crystal	space group	case	method	index of refraction n for 589 nm light	birefringence value (Δn) at λ = 589 nm	lab value
antimony pentoxide (Sb2O5)	C2/c, monoclinic	gap: G0W0, wavelength: 589, thickness: 500	an independent-particle absorption spectrum (r²SCAN, shifted to G0W0's gap)	2.04	0.068	refractive index = 2 (at 589 nm)